Simulation summary

Hf2 N5 Nb1 Zr2 (I4mm); vdW-DF3-opt1 (remark: doubtful: it includes the strain energy of another functional's geometry); enthalpy of formation -1.88 eV atom⁻¹
Ca2 Sr1 Te3 (P-3m1); GAM (remark: doubtful: it includes the strain energy of another functional's geometry); enthalpy of formation -1.26 eV atom⁻¹
Ga1 In4 Se1 Te4 (Imm2); PET-OMAD-S (machine-learned potential); enthalpy of formation -0.30 eV atom⁻¹
B3 Hf3 N2 Zr3 (Cm); revTPSS (remark: doubtful: it includes the strain energy of another functional's geometry); enthalpy of formation -1.03 eV atom⁻¹